Within SOGGA, GeNi3PdRu2Si2 (space group Amm2, No. 38) (Amm2 configuration, 33% heteroatomic pairs) (remark: doubtful: it includes the strain energy of another functional's geometry) is found to have a ΔHf of -0.55 eV atom⁻¹. Co8HfNb3Ru4 (space group Pm-3m, No. 221) was studied in DFT (r2SCAN) (remark: doubtful), where its ΔHf equals -0.04 eV atom⁻¹. Within PET-OMat-S (machine-learned potential), CoLi2Mn (space group P4/mmm, No. 123) is found to have a ΔHf of 0.26 eV atom⁻¹. Within DFT (PBEsol), Bi2O8TaY (space group Immm, No. 71) is found to have a ΔHf of -2.11 eV atom⁻¹. Within DFT (PBEsol), Pb2SrTe3 (space group P-3m1, No. 164) is found to have a ΔHf of -0.80 eV atom⁻¹. In2Al2PAs3 (space group P3m1) was studied in DFT (r2SCAN), where its ΔHf equals -0.48 eV atom⁻¹. F6PdSn (space group R-3m, No. 166) was studied in DFT (r2SCAN), where its ΔHf equals -1.81 eV atom⁻¹. Within SCAN+rVV10, GaPt10Y2Zn3 (space group Amm2, No. 38) (remark: doubtful: it includes the strain energy of another functional's geometry) is found to have a ΔHf of -0.86 eV atom⁻¹.